Computed values

According to PBEsol, trigonal C4Ta5Ti3 (P3m1) (-1.5% uniaxial deformation along [0001]) has a mean ε_trans of 0.340 %.
According to PBEsol, tetragonal O3PbTi (P4mm) (-1% uniaxial deformation along [001]) has a mean ε_trans of 0.228 %.
According to PBEsol, hexagonal ordered FeSe0.5Te0.5 (P-6m2) (-3% uniaxial deformation along [1-100]) has a mean ε_trans of 0.881 %.
At the PBE level, hexagonal MnTe (-1.5% uniaxial deformation along [0001]) shows a mean ε_trans of 0.465 %.
At the PBEsol level, 4H-CSi (P63mc) (-1% uniaxial deformation along [0001]) shows a mean ε_trans of 0.097 %.
According to PBE, rhombohedral Sb (R-3m) (+1.5% uniaxial deformation along [11-20]) has a mean ε_trans of -0.500 %.
According to PBE, rhombohedral C5Ti4W (R-3m) (+3.6% uniaxial deformation along [0001]) has a mean ε_trans of -0.732 %.
At the PBE level, R8 Si (R-3) (+1% uniaxial deformation along [0001]) shows a mean ε_trans of -0.177 %.
According to PBE, trigonal ordered Mg0.125Cd0.375Zn0.5O (P3m1) (-0.5% uniaxial deformation along [0001]) has a mean ε_trans of 0.185 %.
According to PBEsol, trigonal Ba3Nb2O9Sr (P-3m1) (+1% uniaxial deformation along [0001]) has a mean ε_trans of -0.230 %.
According to PBE, tetragonal ordered CuIn0.5Ga0.5Se2 (I-42m) (+1.5% uniaxial deformation along [001]) has a mean ε_trans of -0.562 %.
At the PBE level, cristobalite-type AsBO4 (I-4) (+2% uniaxial deformation along [110]) shows a mean ε_trans of -0.375 %.